Crystal  Symmetry  Functional  Elastic stiffness coefficient c44 [GPa]  Hill-averaged Poisson ratio  Polycrystalline longitudinal elastic wave velocity vl [km/s]  Transverse wave speed cT in a polycrystalline solid [km/s]  Elastic Debye temperature θD [K]
titanium tantalum tungsten carbide Ti2Ta3WC3  P3m1  PET-OMAD-S (machine-learned potential)  73.29  0.292  5.315  2.879  406.2